With PW6B95-D3(BJ)//ωB97X-D3(BJ), we obtain for the gas-phase silylation reaction SnCl₄ + SiHCl₃ → Sn(SiCl₃)Cl₃ + HCl (remark: not checked against measurements) an enthalpy of reaction at 298 K of 45.6 kJ mol⁻¹.
Calculations on a C interstitial (Cᵢ) in zinc-blende Si₀.₅Ge₀.₅ (an ordered alloy, charge 0, C2v symmetry, local vibrational mode: the highest of 3) with HSE06 at r²SCAN's lattice yield a harmonic vibrational frequency (64-site supercell, single k-point) of 1005 cm^-1.